DFT-PBEsol gives Au₄MnPd₃ [Immm] a density of states within about 0.2 eV of the Fermi level of 0.378 states/eV per atom, a spin polarisation near the Fermi level of -31.32 % and a largest spin moment on one atom of 3.924 μB.
rev-vdW-DF2 gives CuSb₃Ta₂ [P-4m2] a density of states within about 0.2 eV of the Fermi level of 0.560 states/eV per atom.
HISS gives Eu₄MgSr [P4/mmm] (keeping the SrCa₄Mg lattice) a density of states within about 0.2 eV of the Fermi level of 0.856 states/eV per atom, a spin polarisation near the Fermi level of 19.59 % and a largest spin moment on one atom of 7.268 μB.
DFT-PBEsol gives rock-salt TeY a density of states within about 0.2 eV of the Fermi level of 0.569 states/eV per atom, a mean Fermi velocity of 7.877 10⁵ m/s, a shear modulus (Hill average) of 25.06 GPa, a Young's modulus (Hill average) of 67.05 GPa, an elastic constant C11 of 178.3 GPa and an elastic constant C12 of 14.24 GPa.
vdW-DF-C09 gives MnPSe₄ [C2/m] a density of states within about 0.2 eV of the Fermi level of 0.227 states/eV per atom, a spin polarisation near the Fermi level of -19.16 % and a largest spin moment on one atom of 2.473 μB.
BEEF-vdW predicts that SrMg2Ag [Cmcm] (remark: doubtful: the k-mesh, or the interpolation on it, may be too coarse) has a density of states within about 0.2 eV of the Fermi level of 0.558 states/eV per atom.
DFT-PBEsol gives IrMnRhV [Pmmm] (under biaxial strain of +1.5% in the (001) plane) (remark: doubtful) a density of states within about 0.2 eV of the Fermi level of 0.870 states/eV per atom, a mean Fermi velocity of 4.068 10⁵ m/s, a spin polarisation near the Fermi level of -30.25 %, a largest spin moment on one atom of 2.191 μB, a magnetocrystalline anisotropy (positive for an easy axis) of -0.266 meV/atom and a magnetocrystalline anisotropy per volume (positive for an easy axis) of -3.245 MJ/m³.
r2SCAN-L gives HfSe₆Sr₂Ti [P4mm] a density of states within about 0.2 eV of the Fermi level of 0.161 states/eV per atom.
vdW-DF3-opt2 gives CuSc₂Ti [P4/mmm] (uniaxial strain ε = -0.5% along [001]) a density of states within about 0.2 eV of the Fermi level of 1.114 states/eV per atom, a mean Fermi velocity of 2.509 10⁵ m/s, an energy relative to the unstrained cell of 0.060 meV/atom and a uniaxial stress, positive in tension of -0.289 GPa.
DFT-PBEsol gives AlCu₂Rh₂Ti₃ [Pmm2] (keeping the Ti₃Co₂Cu₂Al lattice) a density of states within about 0.2 eV of the Fermi level of 0.757 states/eV per atom.
DFT-PBEsol gives Ag₂CdSe₂SiTe₂ [Fmm2] (under biaxial strain of -1% in the (001) plane) a density of states within about 0.2 eV of the Fermi level of 0.033 states/eV per atom, an energy relative to the unstrained cell of 0.846 meV/atom and a mean in-plane stress, positive in tension of -0.468 GPa.
r2SCAN+rVV10 gives gamma-AlTi (uniaxial strain ε = +1.5% along [110]) a density of states within about 0.2 eV of the Fermi level of 0.811 states/eV per atom, a mean Fermi velocity of 4.027 10⁵ m/s, an energy relative to the unstrained cell of 1.553 meV/atom and a uniaxial stress, positive in tension of 2.203 GPa.
DFT-r2SCAN predicts that Al₂STe [P4/mmm] has a density of states within about 0.2 eV of the Fermi level of 0.327 states/eV per atom and a mean Fermi velocity of 8.627 10⁵ m/s.
SCAN gives C₄NbTaV₂ [C2/m] a density of states within about 0.2 eV of the Fermi level of 0.414 states/eV per atom.
DFT (LDA) predicts that Mn₄N [Pm-3m] (remark: doubtful: the run may have ended in a false, metastable or unconverged electronic or spin state) has a density of states within about 0.2 eV of the Fermi level of 1.426 states/eV per atom and a largest spin moment on one atom of 0.000 μB. When it is measured, the ordered moment is 3.53 μB (antiperovskite, powder, for Mn, 300 K, corner site Mn(I), neutron diffraction).
DFT-r2SCAN gives Ga₄S₄SeTe [C2/m] a density of states within about 0.2 eV of the Fermi level of 0.402 states/eV per atom.